Q: What does r2SCAN meta-GGA give for TaNb2W (Fm-3m)?
A: The energy of formation is 0.0 eV per atom.

Q: What does r2SCAN+rVV10 give for K2TcBr5Cl (I4mm)?
A: The energy of formation is -1.3 eV per atom.

Task: estimate the r2SCAN+U result for AgFe3(SO4)2(OH)6 (R-3m).
Answer: energy of formation -1.4 eV per atom

Task: estimate the r2SCAN+rVV10 result for La6As2P3Te (C2/m).
Answer: energy of formation -1.9 eV per atom

Q: What does r2SCAN meta-GGA give for VMnRuZn (F-43m)?
A: The energy of formation is -0.2 eV per atom.

Task: estimate the r2SCAN+rVV10 result for FrYCuS3 (Cmcm).
Answer: energy of formation -1.5 eV per atom

Task: estimate the r2SCAN meta-GGA result for Y7AsS5 (Cmcm).
Answer: energy of formation -2.0 eV per atom

Task: estimate the r2SCAN meta-GGA result for NiAl (C2/m).
Answer: energy of formation -0.6 eV per atom
As measured, NiAl (cubic, Pm-3m) has a formation enthalpy of -118.4 kJ/mol (298 K).